DFT results

r2SCAN predicts that an C interstitial at the coincidence-lattice interface between Al$_3$Sc(111) and N-terminated wurtzite AlN(000$\bar{1}$) (1 solute per 1.16 nm², 4:13 surface unit cell match, twist angle 13.9°, AlN strain 3.2% and 3.2%) (remark: not checked against measurements; an idealized interface, with no sites tried inside the AlN) has a ΔE$_{seg}$ for the preferred segregation site, vs an interstitial site in bulk Al$_3$Sc (<0 = bound) of -1.31 eV.

PBE0-D3(BJ) on r2SCAN+rVV10 geometries predicts that the reaction Ca-O + H2 → Ca-H + H-O of one molecule with one Ca-O bond in amorphous CaMgSi$_2$O$_6$ network (typical site, 2.47 Å Ca–O bond between the attacked Ca (bonded to 5 O) and the leaving O (bonded to 1 Si, 2 Mg and 1 Ca, at 92°, 97° and 117° to the bond)) (remark: barely checked against measurements; a learned potential made the glass; other bonds change too; probably about 0.2 eV too low, to judge by coupled cluster on molecules; the search is unsure in glasses with a metal; includes a lasting rearrangement of the glass) has a transition-state energy relative to the gas-phase molecule and pristine glass of 2.61 eV.

r2SCAN on HSE06 geometries predicts that platinum incorporated on the aluminum sublattice in wurtzite AlN (charge +1, spin 1, about C3v symmetry, nucleus: Al with 4 N at 1.87 to 1.89 Å, 3.18 Å from the atom with the most spin, mean of 6 alike) (remark: the isotropic part lacks core polarization) has a ²⁷Al Fermi contact coupling A$_{iso}$ of 3.57 MHz and a ²⁷Al anisotropic hyperfine constant b (A∥ = a + 2b) of 0.88 MHz.

rev-vdW-DF2 gives cleavage of chlorine from surface-bound Al(CH$_3$)Cl$_2$, with Al(CH$_3$)Cl and Cl both staying adsorbed, on Ni$_2$Al$_3$(10$\bar{1}$1) terminated by aluminum (remark: this method puts whole depositions too far uphill) a ΔE$_r$ (each adsorbed species calculated separately) of 0.18 eV.

DD-RSH-CAM gives carbon incorporated on the magnesium sublattice in sellaite (MgF$_2$) an emission FWHM at room temperature for hole capture in charge state +1 of 1.54 eV.

HISS + one-dimensional multiphonon theory with HSE06 coupling predicts that Ca on Ga's site next to a vacancy of Ga in wurtzite GaN (P63mc) (net spin 0 μB at charge 0 and 1 μB at charge -1) (remark: a lower electronic state was found; from an extrapolated curve; such values missed their lab check badly, and real capture can be far faster) has an electron capture cross-section σ$_n$ at room temperature via direct multiphonon emission, defect charge q = 0 before capture of 7.2e-17 cm².

r2SCAN+rVV10 gives an isolated slab with 6 metal-atom layers built from bulk P21/c Hf$_{0.5}$Zr$_{0.5}$O$_2$ in the ($\bar{1}$11) orientation (Hf and Zr in alternate planes, with 2 H2O taken up on each face, doped with 1 La for Hf and 1 interstitial H per 44 Å² cell, dopants in the outermost cation layer at the face with the higher vacuum level before doping) (remark: not checked against measurements) a mean CN_eff(La) of 5.9, a mean lanthanum bond length ⟨d⟩ of 2.437 angstrom, a ⟨q$_{Bader}$⟩ of La of 2.21 e, a shortest interatomic distance between La and H of 2.54 angstrom and an average change in bond vectors far from the dopants of 0.00 angstrom.

DD-PBE0 on HSE06 geometries gives a pair made of a hydrogen interstitial and titanium incorporated on the magnesium sublattice in rocksalt MgO (charge -1, spin 1, about C3v symmetry, nucleus: Ti with 1 H at 1.69 Å and 6 O at 2.23 to 2.25 Å, part of the defect and with the most spin) (remark: not checked against measurements) a C$_Q$(⁴⁷Ti) of -7.10 MHz.

HSE06 gives a pair made of tin incorporated on the hafnium sublattice and fluorine incorporated on the oxygen sublattice in m-HfO$_2$ (charge 0, spin 1/2, on the O site with 3 Hf at a mean 2.08 Å, about C1 symmetry, nucleus: O with 3 Hf at 2.12 to 2.22 Å and 1 Sn at 2.32 Å, 2.32 Å from the atom with the most spin) (remark: this charge is never the stable one) a principal component of A(¹⁷O) with the smallest absolute value of -40.7 MHz, an oxygen-17 hyperfine interaction tensor eigenvalue with the middle absolute value of -40.9 MHz, a largest-magnitude principal value of the ¹⁷O hyperfine tensor of -67.8 MHz and a core correction A$_{1c}$ to the ¹⁷O Fermi-contact hyperfine coupling of 6.65 MHz.

r2SCAN predicts that interstitial O next to interstitial O in HfZrO4 (Pc) (polar orthorhombic phase, Hf and Zr in alternate (001) planes, charge +2, at a 3-fold site of O, C1 symmetry, atom: the O with the 3rd shortest nearest-neighbour distance of the defect's 3, with 1 O, 2 Hf and 1 Zr as neighbours) (remark: the structure may be metastable in r2SCAN) has a largest eigenvalue of the on-site force-constant matrix (all other atoms held fixed) of 28.3 eV/Å², a second-largest eigenvalue of the single-atom Hessian (all other atoms frozen) of 19.6 eV/Å² and a minimum principal value of the onsite force-constant tensor Φ$_{ii}$ (all other atoms clamped) of 7.54 eV/Å².

HSE06 predicts that a pair made of beryllium incorporated on the gallium sublattice and an arsenic-on-gallium antisite defect in zincblende GaAs (F$\bar{4}$3m) (charge 0, spin 1/2, about Cs symmetry, nucleus: As with 3 Ga at 2.48 to 2.49 Å and 1 As at 2.52 Å, 4.13 Å from the atom with the most spin, mean of 2 alike) has an eQV_zz/h at the ⁷⁵As nucleus of 132 MHz, a nuclear quadrupole coupling asymmetry η of 0.09, a spin density integrated over the atom's Voronoi cell of 0.135 electrons, an integrated s spin density inside the atomic PAW sphere of 0.006 electrons and a net p-electron spin within the atom's projector augmented-wave sphere of 0.067 electrons.

DD-r2SCAN predicts that Si on C's site next to interstitial C in C (Fd-3m) (in its lowest form at each charge) has a (0/2-) thermodynamic transition level above the valence band edge of 4.07 eV, a rate of change with pressure of E$_T$ − E$_V$ for the (0/-2) level of 0 meV/GPa and a pressure coefficient of the energy separation from the (0/-2) level up to the CBM of 5 meV/GPa.